Simulation summary

At the HSE06+D3(BJ) level, a freestanding sheet of 2H-NbTe$_2$ (2L) shows a density of states within about 0.2 eV of the Fermi level of 0.793 states/eV per atom.
At the DFT (r2SCAN) level, Sn4Ge3Si3 (space group Cm) shows a density of states within about 0.4 eV of the Fermi level of 0.136 states/eV per atom.
According to DFT (r2SCAN), Hf$_5$ZrP$_2$As$_2$ (space group Amm2) has a volume of 19.6 Å³ per atom.
At the DFT (r2SCAN) level, Mg$_2$La$_2$BiSbO (space group Cmcm) shows a density of 6.658 g/cm³, a mean distance to the nearest neighbour of 2.619 Å, a lattice constant a of 6.413 Å, a lattice constant b of 16.32 Å, a lattice constant c of 6.414 Å and a mean distance from Sb to its 9 nearest neighbours of 3.194 Å.